Q: What does HISS give for TlZrS2Cl (space group P21/m)?
A: The volume per atom is 27 Å^3/atom.

Task: estimate the DFT-PBEsol result for Ga6P3As2Sb (space group Pmm2).
Answer: effective mass of electrons 0.06 m₀

Task: estimate the DFT (r2SCAN) result for triclinic ZnInGaTe$_2$S$_2$ (space group P1).
Answer: calculated E$_g$^dir 1.543 eV

Task: estimate the DFT-PBEsol result for tetragonal ordered Zr$_{0.5}$Ti$_{0.5}$Au$_4$ (space group P4/m).
Answer: volume per atom 17 Å^3/atom

Q: What does PET-OMAD-S (machine-learned potential) give for Zn2SeTe (space group R-3m)?
A: The lowest optical-branch frequency at the BZ center (negative for an imaginary mode) is 17.80 1/cm.

Task: estimate the DFT-PBEsol result for trigonal Ge$_3$S$_2$Se$_3$Te (space group P3m1).
Answer: density of states within about 0.2 eV of the Fermi energy 0.327 states/eV per atom

Task: estimate the r²SCAN-L result for monoclinic yttrium indium gallium phosphide (Y$_6$In$_2$GaP$_3$) (space group C2/m) (+1% biaxial strain in the (010) plane).
Answer: volume per atom 26 Å^3/atom

Q: What does DFT-PBEsol give for monoclinic silver platinum germanide (AgPt$_7$Ge$_2$) (space group Cm) (remark: doubtful)?
A: The density of states within about 0.2 eV of the Fermi energy is 0.496 states/eV per atom.